Computed values

r²SCAN run on oxygen interstitial in a-InGaZnO4, at a site where it rests at charge 0 as a peroxide ion, with O bonded to Ga at 1.84 Å, In at 2.18 Å, and O bonded to Zn at 1.98 Å, Zn at 2.02 Å, Fermi level at the conduction band minimum, against ½O2 (remark: a learned potential made the glass; not checked against measurements, and a related check on crystals missed; one site in one model) finished: energy of formation for charge state 0 = 0.92 eV, energy of formation for charge state -2 = -0.83 eV
optB88-vdW//rev-vdW-DF2 run on CH adsorbed on Rh(111) precovered with 7.9 O per nm², 1.01 nm² cell (remark: the same calculation in rev-vdW-DF2 missed its lab check on clean surfaces; the layer rearranges into a higher form than its reference, and a lower one may exist; the search may have missed a lower arrangement of the layer) finished: E_form using CH4 gas and H2 gas as references = 1.51 eV, coverage-induced change in adsorption energy from the clean surface (positive if weaker) = 0.86 eV
optB88-vdW//rev-vdW-DF2 run on Ta(HI)(NH)I adsorbed on the nitrogen-terminated (10-11) face of epsilon-phase TaN (remark: the same calculation in rev-vdW-DF2 missed its lab check) finished: energy of formation from Ta(s), HI(g), NH3(g) and H2(g) = -4.39 eV
HISS run on interstitial O2 molecule in a-InGaZnO of composition In:Ga:Zn = 1:3:6, next to a cavity, relaxed structure at charge 0: triplet-state O2, first O not metal-bound, second O bound to Zn at 2.43 Å, E_F = E_C, O2 gas reference (remark: a learned potential made the glass; not checked against measurements, and a related check on crystals missed; without dispersion; one site in one model) finished: energy of formation for charge state 0 = 0.91 eV, energy of formation for charge state -1 = -0.02 eV, energy of formation for charge state -2 = -0.78 eV